Formula  Space group  System  Functional  Remark  Result
B2AsP  P-4m2  1 + 1 superlattice  DFT-PBEsol  -  hole mass (harmonic mean over directions) 0.251 m_e; median energy of the optical transitions 5.694 eV
ordered Sn0.5Si0.5O2  I-4m2  -  LAK  -  hole mass (harmonic mean over directions) 2.682 m_e
Ag2InS4Sc  I-4  (1+1) SL  HLE17  -  hole mass (harmonic mean over directions) 2.442 m_e
FrKAg2Te2  P-3m1  -  DFT (r2SCAN)  -  hole mass (harmonic mean over directions) 0.177 m_e; shear modulus (Hill average) 14.94 GPa; Young's modulus (Hill average) 37.57 GPa; elastic constant C11 64.97 GPa; elastic constant C12 27.84 GPa; elastic constant C13 11.62 GPa
ZnCdAs4  F222  1 + 1 superlattice  OFR2  doubtful  hole mass (harmonic mean over directions) 0.234 m_e
MgSiO3 post-perovskite  Cmcm  -  DFT-PBEsol  doubtful  hole mass (harmonic mean over directions) 1.099 m_e
Ba2BrCINP  Cm  (1+1) SL  DFT-PBEsol  -  hole mass (harmonic mean over directions) 1.881 m_e; median energy of the optical transitions 5.996 eV
Ru2P2SeS  P-1  4 + 4 superlattice  DFT (r2SCAN)  -  hole mass (harmonic mean over directions) 0.619 m_e
IrMgVZn  F-43m  -  hybrid DFT (HSE06)  -  hole mass (harmonic mean over directions) 0.643 m_e
Al2As2GaInSb2  P1  -  DFT (r2SCAN)  -  hole mass (harmonic mean over directions) 0.155 m_e
LiHg2InS4  I-4  -  DFT (r2SCAN)  -  hole mass (harmonic mean over directions) 0.415 m_e
BiLaLiNaSe4  Pm  (2+2) SL  DFT-PBEsol  -  hole mass (harmonic mean over directions) 0.390 m_e
Ca2N3P  Cmc2_1  -  DFT (r2SCAN)  -  hole mass (harmonic mean over directions) 1.691 m_e; median energy of the optical transitions 8.237 eV
Cd2HgS4Zn  Pc  (2+2) SL  mBJ  -  hole mass (harmonic mean over directions) 0.494 m_e
YScTa2Ir4Sb4  P21  2 + 2 superlattice  DFT (r2SCAN)  doubtful: the result may have an error that comes from the set-up or the analysis  hole mass (harmonic mean over directions) 0.673 m_e
BrClCu2I2Na2  P3m1  (1+1) SL  DFT (r2SCAN)  -  hole mass (harmonic mean over directions) 0.747 m_e